Calculated properties

formula	symmetry	case	functional	remark	substitution energy E$_{sub}$ [eV]
triclinic Sc$_{3}$Te$_{2}$S$_{2}$	P-1, #2	Br replacing S (Br$_{\mathrm{S}}$), 1 in every 10 substituted	optB88-vdW	doubtful: it includes the strain energy of another functional's geometry	1.3
orthorhombic intermetallic LaIrPtGa$_{2}$	Cmme, #67	Au replacing Pt (Au$_{\mathrm{Pt}}$), 1 in every 6 substituted	r2SCAN	-	0.9
hexagonal intermetallic ZrCuGa	P-6m2, #187	Hf replacing Zr (Hf$_{\mathrm{Zr}}$) (site 1 of 2), 1 in every 12 substituted	r2SCAN	-	0.1
cubic intermetallic NbNi$_{5}$	F-43m, #216	W replacing Nb (W$_{\mathrm{Nb}}$), 1 in every 4 substituted	r2SCAN+rVV10	-	1.2
NbCrN	P4/nmm	Sb substituting for Nb, 1 in 8	PBEsol	-	5.4
Mn2CoAl	F-43m	Pt substituting for Al, 1 in 8	mBEEF	doubtful: it includes the strain energy of another functional's geometry	0.5
cubic rhodium bismuth selenide RhBiSe	P2$_{1}$3, #198	Pt replacing Rh (Pt$_{\mathrm{Rh}}$), 1 in every 8 substituted	r2SCAN	-	0.3
orthorhombic beryllium zinc oxide BeZn$_{3}$O$_{4}$	Pmn2$_{1}$, #31	Ga replacing Zn (Ga$_{\mathrm{Zn}}$) (site 2 of 2), 1 in every 12 substituted	SevenNet-l3i5 (machine-learned potential)	-	0.0
tetragonal intermetallic MgAu$_{5}$Bi	P4/mmm, #123	Li replacing Au (Li$_{\mathrm{Au}}$) (12-fold site), 1 in every 20 substituted	r2SCAN+SOC	doubtful: it includes the strain energy of another functional's geometry	-0.8
TaPt3S4Se4	P3m1	Br substituting for S (site 4 of 4), 1 in 12	HSE06+D3(BJ)	-	0.0
tetragonal ordered Zr$_{0.5}$Ti$_{0.5}$PdCuAl	P-4m2, #115	vanadium replacing Ti, 1 in every 4 substituted	HSE06	-	1.1
rhombohedral intermetallic Mg$_{4}$Pt$_{2}$Ag	R-3m, #166	Cu replacing Ag (Cu$_{\mathrm{Ag}}$), 1 in every 4 substituted	HSE06	doubtful: it includes the strain energy of another functional's geometry	0.2
tetragonal intermetallic La$_{8}$Rh$_{5}$Ag	I-4, #82	Cu replacing Rh (Cu$_{\mathrm{Rh}}$) (site 2 of 2), 1 in every 10 substituted	r2SCAN	doubtful	1.7
PtTe2	C2/m	Nb substituting for Pt, 1 in 12	r2SCAN+D3(BJ)	-	0.5
monoclinic AgIBr$_{2}$	C2/m, #12	Zn replacing Ag (Zn$_{\mathrm{Ag}}$), 1 in every 8 substituted	r2SCAN+SOC	doubtful: it includes the strain energy of another functional's geometry	-0.5
double perovskite strontium aluminum niobate	-	Ge replacing Al (Ge$_{\mathrm{Al}}$), 1 in every 4 substituted	HSE06	doubtful: it includes the strain energy of another functional's geometry	5.9